- gas-phase dissociation MoCl2(NCMe) → MoCl(NCMe) + Cl, NCMe: acetonitrile: B2GP-PLYP-D3(BJ)//ωB97X-D3(BJ) (remark: not checked against measurements; a ground state's spin is unsure) bond dissociation energy (BDE) at 0 K 4.36 eV
- reaction GeCl₂(NH₂)(g) → GeCl(NH₂)(g) + Cl(g): B2GP-PLYP-D3(BJ)//ωB97X-D3(BJ) (remark: not checked against measurements) bond dissociation energy (BDE) at 0 K 1.90 eV
- reaction Ru(CO)(g) → Ru(g) + CO(g): CCSD(T)//ωB97X-D3(BJ) (remark: not checked against measurements; an atom's spin-orbit lowering may be too small) bond dissociation energy (BDE) at 0 K 1.92 eV
- reaction RuF(OH)(g) → Ru(OH)(g) + F(g): ωB97M-V//ωB97X-D3(BJ) (remark: not checked against measurements) bond dissociation energy (BDE) at 0 K 5.03 eV
- removal of AsH₃ from gaseous NbF₅(AsH₃) to leave NbF₅: PBE0-D3(BJ)//ωB97X-D3(BJ) (remark: not checked against measurements) bond dissociation energy (BDE) at 0 K 0.37 eV
- gas-phase dissociation Ru(allyl)Br(CO) → Ru(allyl)Br + CO: ωB97M-V//ωB97X-D3(BJ) (remark: not checked against measurements; far from the other functionals) bond dissociation energy (BDE) at 0 K 1.78 eV
- gas-phase dissociation Ti(NMe2)2(OH) → Ti(NMe2)(OH) + NMe2: r²SCAN-D4//ωB97X-D3(BJ) (remark: not checked against measurements) bond dissociation energy (BDE) at 0 K 3.45 eV
- reaction GeH₄(g) → GeH₃(g) + H(g): PBE0-D3(BJ)//ωB97X-D3(BJ) (remark: not checked against measurements) bond dissociation energy (BDE) at 0 K 3.46 eV
- gas-phase dissociation In(NMe2)2 → In(NMe2) + NMe2: B2GP-PLYP-D3(BJ)//ωB97X-D3(BJ) (remark: not checked against measurements) bond dissociation energy (BDE) at 0 K 0.58 eV
- gas-phase dissociation AlCl(OEt) → Al(OEt) + Cl: PBE0-D3(BJ)//ωB97X-D3(BJ) (remark: not checked against measurements) bond dissociation energy (BDE) at 0 K 3.08 eV
- gas-phase dissociation Si(NMe2)3(OiPr) → Si(NMe2)2(OiPr) + NMe2: ωB97M-V//ωB97X-D3(BJ) (remark: not checked against measurements) bond dissociation energy (BDE) at 0 K 4.39 eV
- gas-phase dissociation BH2(OEt) → BH2 + OEt: PBE0-D3(BJ)//ωB97X-D3(BJ) (remark: not checked against measurements; a structure keeps a stray imaginary mode) bond dissociation energy (BDE) at 0 K 5.77 eV
- the gas-phase dissociation Ru(allyl)Br → RuBr + allyl: r²SCAN-D4//ωB97X-D3(BJ) (remark: not checked against measurements) bond dissociation energy (BDE) at 0 K 3.19 eV
- reaction Rh(PH₃)(g) → Rh(g) + PH₃(g): PBE0-D3(BJ)//ωB97X-D3(BJ) (remark: not checked against measurements; a ground state's spin is unsure; an atom's spin-orbit lowering may be too small) bond dissociation energy (BDE) at 0 K 1.81 eV
- removal of CO from gaseous Mo(CO)₅(OH₂) to leave Mo(CO)₄(OH₂): ωB97M-V//ωB97X-D3(BJ) (remark: not checked against measurements) bond dissociation energy (BDE) at 0 K 1.35 eV
- reaction SbF₂Br(g) → SbFBr(g) + F(g): CCSD(T)//ωB97X-D3(BJ) (remark: not checked against measurements) bond dissociation energy (BDE) at 0 K 4.82 eV